Computed values

Task: estimate the r²SCAN-D4//PBE0-D3(BJ) result for the gas-phase reaction [GaH2Cl]2 → 2 GaH2Cl (remark: not checked against measurements).
Answer: 298 K dissociation enthalpy 112.4 kJ/mol

Q: What does r²SCAN give for substitutional Li on the Zn site complexed with H in an interstitial position in wurtzite zinc oxide (charge-state-specific ground-state geometry) (remark: not checked against measurements)?
A: The relaxation volume in charge state 0 is 1.9 Å^3, the strain derivative of the formation energy in charge state 0 under tensile biaxial strain in the (001) plane is -10 meV/% and the dE_f/dε (uniaxial stress ∥ [100], tensile ε > 0, q = 0) is -3 meV/%.

Task: estimate the RPBE//rev-vdW-DF2 result for bond cleavage in adsorbed NH₃ yielding NH₂* + H* on the Mo/Si termination of tetragonal MoSi₂(110).
Answer: activation energy from the adsorbed reactant 1.64 eV and ETS relative to the gas-phase reactant 0.92 eV

Task: estimate the CCSD(T)//ωB97X-D3(BJ) result for ScBr₃ + HCOOH → Sc(HCOO)Br₂ + HBr (gas-phase protonolysis) (remark: the same calculation in ωB97M-V missed its lab check on transition metals' reaction enthalpies).
Answer: enthalpy of reaction at 298 K -63.6 kJ/mol

Task: estimate the PBEsol result for Pca2₁ HfO₂ with 12.5% Al on cation sites and compensating vacancies on 3.12% of O sites, dopants filling adjacent cation planes perpendicular to the b axis in turn (fully relaxed Hf₂₈Al₄O₆₂ supercell, single-domain, x_1 along the long axis and x_3 along P, with P referenced to fluorite) (remark: not checked against measurements).
Answer: C11 337 GPa, C22 358 GPa, C33 344 GPa, C23 117 GPa, C13 102 GPa and C12 131 GPa

Q: What does LAK on r²SCAN geometries give for an O atom (bonded to 1 Ga and 3 Zn at 1.97 to 2.03 Å) in amorphous InGaZnO₄ generated with a cooling rate of 270 K/ps (quenched, defect-free, sample ID 3) (remark: such values missed their lab check; a learned potential made the glass)?
A: The C_Q(¹⁷O) is -2.87 MHz.

Q: What does HSE06 give for substitutional C on the O site in monoclinic hafnia [P2₁/c] (O site in a shell of 3 Hf, mean radius 2.08 Å, charge states +1 and 0 with net moments of 1 μB and 0 μB respectively, the 0 state being metastable) (remark: it has rearranged away from the named sites; one charge is never the lowest (negative U))?
A: The mass-weighted atomic displacement between the relaxed +1 and 0 charge states is 5.10 amu^½ Å and the ΔR_max between charge states +1 and 0 is 0.50 Å.

Q: What does one-shot HSE06 on r²SCAN+rVV10 orbitals and geometries give for a Pca2_1 Hf₀.₅Zr₀.₅O₂ (111) slab in vacuum (5 cation layers) (polar c axis, alternating Hf/Zr planes, 2 × (O → 2 F) per 45 Å² surface cell on each side) (remark: not checked against measurements; the k-mesh can miss a band edge)?
A: The ionisation potential at the positive polar surface is 6.75 eV, the IP (P⁻ surface) is 9.91 eV, the χ (P⁺ surface) is 2.41 eV, the electron affinity (negative polarization face) is 5.57 eV and the calculated band gap (counting any surface states) is 4.35 eV.

Task: estimate the r²SCAN+rVV10 result for the etch step (*N)3Si(NH2) + HF(g) → (*N)2SiF(NH2) + *NH (HF breaking the Si-N back bond, with a neighbouring group of the surface as the proton's relay) on a-Si₃N₄ surface model with 4.3 NH₂ sites and 4.3 NH sites per nm² (reaction site: Si, initial bonds to N: 1.73, 1.73, 1.79 and 1.79 Å, bond broken: 1.79 Å, cell area: 1.16 nm²) (remark: its edge-sharing tetrahedra may be unusually reactive; one patch of a glass that a learned potential made; one site of one small amorphous model; the surface is metastable, as it has a lower form).
Answer: outward supercell dipole with surface-bound products minus that of the starting surface 0.00 e Å

Task: estimate the ωB97M-V with measured sublimation enthalpies result for the reaction Ir(EtCp)(cod)(g) + 9/2 CH3CH(CH3)OH(g) → Ir(s) + 9/2 CH3C(CH3)O(g) + 15/2 C2H4(g) (cod: 1,5-cyclooctadiene) (remark: this method missed its lab check).
Answer: ΔrH(298 K) 5.19 eV

Task: estimate the PBEsol result for amorphous Ru35Al65 (melt-quenched) (remark: one sample is partly crystalline; a learned potential made the glass).
Answer: typical distance from Ru to the nearest atom of the same element 2.96 Å, typical d(Ru–nearest Al) 2.45 Å and typical distance from Al to the nearest atom of the same element 2.62 Å

Q: What does r²SCAN give for substitutional Er on the Y site in cubic yttria (substitutional on Wyckoff letter d (multiplicity 24), surrounded by 6 oxygen atoms averaging 2.28 Å away) (remark: may be far off, from a poor partition)?
A: The Bader charge on Er for defect charge state q = 0 is 2.17 e.

Task: estimate the r²SCAN result for a Si-on-Hf antisite in hafnium silicate [I4₁/amd] (charge 0, Cs symmetry, local vibrational mode: the 3rd highest of 4, mostly of atoms other than the defect's Si, in a phonon gap) (remark: the structure may be metastable in r2SCAN).
Answer: fractional contribution to the mode's kinetic energy from the largest contributor of 3 oxygen atoms 1.79 Å from the defect's silicon 0.30, KE(O)/KE(mode) for O at 1.79 Å from defect Si (2nd highest ratio of 3 such atoms) 0.14, kinetic energy distribution (KED) fraction for the 3rd most contributing of 3 O atoms located 1.79 Å from the defect Si 0.13, fractional contribution of a nearby silicon atom to the kinetic energy of the mode (greater of 2 such contributions) 0.13, mode kinetic energy fraction on the smaller contributor of 2 nearby Si atoms 0.06 and squared amplitude of the normalised mass-weighted eigenvector on one O atom at a distance of 1.74 Å from the defect Si 0.03

Q: What does HSE06 give for a gallium–nitrogen divacancy in wurtzite gallium nitride [P6₃mc] (charge -1, spin 1/2, about C1 symmetry, nucleus: Ga with 4 N at 1.85 to 1.98 Å, 3.87 Å from the atom with the most spin)?
A: The e²qQ/h for ⁶⁹Ga is -28.4 MHz, the η is 0.10, the integrated spin magnetization in the atom's Voronoi volume is -0.001 electrons and the p-orbital spin population in the atom's PAW sphere is -0.001 electrons.

Q: What does PBE0-D3(BJ) give for the gas-phase reaction BMeF2 → BMeF + F (remark: not checked against measurements)?
A: The BDE_298 is 699.9 kJ/mol and the entropy of reaction at 298 K and 1 bar is 144 J/(mol K).

Q: What does r²SCAN give for a single La interstitial in amorphous SiO₂ containing one OH group for every six Si atoms (q = +3, ensemble mean over amorphous models, lowest-energy site in each) (remark: this method missed its lab check; the glass is a bond-switching model)?
A: The first-neighbour distance of the La atom is 2.44 Å.